First-principles data

| Crystal | System | Method | Remark | ¹⁷O quadrupole coupling C_Q (eQV_zz/h) [MHz] |
|---|---|---|---|---|
| am-Ga₂O₃ | O atom (bonded to 3 Ga; 3.51 Å from the defect) at an O vacancy holding one H (charge +1; as H on metal; the missing O was bonded to 3 Ga; nearest metals Ga at 1.9 Å, Ga at 2.2 Å, Ga at 2.3 Å, Ga at 3.3 Å and Ga at 3.7 Å) | HSE06 on r2SCAN geometries | such values missed their lab check; a learned potential made the glass | 6.49 |